vdW-DF-cx gives the point defect C_N (site 1 of 4) in yttrium scandium indium nitride YSc2InN4 (space group Pmm2, orthorhombic) (with 6.25% carbon and +2% equibiaxial strain parallel to (001) in the ordered crystal's frame) a calculated widest gap near the Fermi level of 0.424 eV and a calculated gap between filled and empty levels of 0.000 eV.

DFT-PBEsol predicts that the iron nickel phosphide Fe3NiP2 (space group Pmn21, orthorhombic) has a formation energy of -0.60 eV per atom.

DFT-PBE gives Hf4SnGeSi2O16 (space group P-4m2, tetragonal) a volume of 11.8 Å³ per atom.

DFT-PBE predicts that a cubic cadmium(II) selenide(110) slab (space group F-43m, cubic) (film thickness 11.0 Å) has a mean distance to the nearest neighbour of 2.643 Å, a distance between the film's outermost nuclei of 9.127 Å and a shortest distance between two atoms of 2.614 Å.

DFT (r2SCAN) gives ZrRuP (zirconium ruthenium phosphide) (space group Pnma, orthorhombic) a density of states within about 0.4 eV of the Fermi level of 0.515 states/eV per atom.

DFT (r2SCAN) predicts that the (110) surface of rock-salt TiN (space group Fm-3m) (5.9 Å film) has a surface energy of 3.03 J/m².

DFT-PBEsol predicts that the (11-20) face of LiInTe2 (lithium indium ditelluride) (space group P3m1, trigonal) (film thickness 6.8 Å) has an electron affinity of 4.19 eV.

SevenNet-0+D3(BJ) (machine-learned potential) predicts that the (11-20) face of gallium aluminum nitride Ga2AlN3 (space group P3m1, trigonal) (film thickness 9.5 Å) has a surface energy of 2.21 J/m².

DFT-PBEsol predicts that the (100) face of PrAu2Al2 intermetallic (space group P4/nmm, tetragonal) (film thickness 4.4 Å) has a surface energy of 1.26 J/m².

SevenNet-0+D3(BJ) (machine-learned potential) gives a rh-indium sesquioxide(0001) slab (film thickness 14.5 Å) a surface energy of 1.28 J/m².

PBE0@PBE predicts that a B2 muriate of potash(110) slab (film thickness 10.6 Å) has an ionization potential of 6.96 eV. In the lab, KCl (Fm-3m) shows an ionisation energy of 8.72 eV (photoelectric threshold).

rSCAN gives a rutile germanium oxide(100) slab (space group P42/mnm, tetragonal) (film thickness 13.3 Å) an electron affinity of 6.27 eV.

DFT-PBEsol gives the point defect Fe_Ga in In2GaP2Sb (space group P3m1, trigonal) (substitution level 1/4) a lattice constant a of 4.125 Å, a lattice constant c of 10.48 Å, a mean distance from the doped site to its 4 nearest neighbours of 2.338 Å and a change in volume per atom of -2.358 %.

DFT-PBE gives the point defect Ni_Pd in PdPb2 intermetallic (space group I4/mcm, tetragonal) (substitution level 1/8) a lattice constant a of 6.992 Å, a lattice constant c of 5.907 Å, a mean distance from the doped site to its 10 nearest neighbours of 2.944 Å and a change in volume per atom of -1.053 %.

PBE+D3(BJ) gives Sb2SeTe2 (space group Cm, monoclinic) a calculated gap between filled and empty levels of 0.031 eV.

PET-OMAD-S (machine-learned potential) predicts that the (10-10) face of MgAg intermetallic (space group R-3m, rhombohedral) (film thickness 4.3 Å) has a surface energy of 0.89 J/m².